Calculated properties

PBEsol+D3(BJ) gives orthorhombic BaCaAsI (Pmm2, No. 25) a volume of 44.5 Å³/atom.
LAK gives cubic CoFe2O4 (Fd-3m, No. 227) a density of states within about 0.4 eV of the Fermi level of 0.740 states/eV per atom, a spin polarisation near the Fermi level of 43.55 % and a largest spin moment on one atom of 2.526 μB.
DFT (PBEsol) predicts that cubic TiO2 (Fm-3m, No. 225) (with the lattice vectors of ZrO2) has a lowest optical phonon at the zone centre (negative if imaginary) of -255.8 cm⁻¹, a mean electronic relative permittivity of 11.33, a long-wavelength refractive index (mean over directions) of 3.365 and a birefringence (extraordinary less ordinary index) of 0.000. Experiment gives unstrained TiO2 (anatase, I41/amd) a refractive index of 2.52. Experiment gives unstrained TiO2 (rutile, P42/mnm) an electronic permittivity of 7 and a size of the birefringence of 0.287 (mean value).
LDA (VWN) predicts that Cr3Re (P4/mmm) has a density of states within about 0.2 eV of the Fermi level of 1.071 states/eV per atom and a mean Fermi velocity of 3.491 10⁵ m/s.
revTPSS gives cubic MoO2 (Fd-3m, No. 227) (with the lattice vectors of MnO2) a calculated band gap of 0.00 eV.
PW91 gives trigonal C5Si7 (P3m1, No. 156) (remark: doubtful: it includes the strain energy of another functional's geometry) a formation energy of 0.14 eV/atom.
SevenNet-0 (machine-learned potential) gives Sr2HfNbO6 (P4/mmm) a bulk modulus of 160 GPa.
DFT (PBE) predicts that a sheet of In4TeSeS2 (+2% uniaxial strain in its plane, at right angles to a shortest lattice vector) has a hole mass (harmonic mean over directions) of 0.281 m_e, an energy relative to the unstrained cell of 1.596 meV/atom and a uniaxial stress, positive in tension of 0.898 N/m.